compound & symmetry & case & functional & remark & result \\
\hline
gaseous InF3(C2H4) & - & name: (ethylene)trifluoroindium & CCSD(T)//ωB97X-D3(BJ) & not checked against measurements & vertical ionization energy 12.60 eV; adiabatic ionization energy (the cation is rearranged) 10.42 eV; vertical electron affinity 0.14 eV; adiabatic electron affinity 1.85 eV; anion vertical detachment energy 3.19 eV \\
β-Si$_3$N$_4$ & P6$_3$/m, No. 176 & H–P complex (H$_\text{i}$–P$_\text{Si}$), in its lowest form at each charge & HSE06 & not checked against measurements & relaxation volume (charge 0) 2.4 Å³; slope of the formation energy with tensile biaxial strain in the (001) plane (charge 0) -190 meV/%; slope of the formation energy with tensile strain under uniaxial stress along [100] (charge 0, minimum over orientations) -70 meV/%; slope of the formation energy with tensile strain under uniaxial stress along [100] (charge 0, maximum over orientations) -28 meV/% \\